When Co3Al in Fm-3m, No. 225 is calculated with DFT (PBEsol), the average volume per atom is 11 Å³ per atom.

When a neutral K-on-Cs antisite (next to 3 Bi and 6 Cs) in Cs5KBi2 in P-6m2 (32-atom cell) is calculated with hybrid DFT (HSE06), the calculated widest band gap in the vicinity of the Fermi level is 0.237 eV and the calculated HOMO-LUMO energy gap ΔE_HL is 0.237 eV.

We ran HSE12s on the (100) surface of CaCo2B2N in I4/mmm (5.1 Å film) and found that its total magnetic moment per atom is 0.6 μB per atom.

When the (11-20) surface of GaB2P2Sb in P3m1 (9.0 Å film) is calculated with HSEsol, the calculated lowest direct bandgap is 1.079 eV.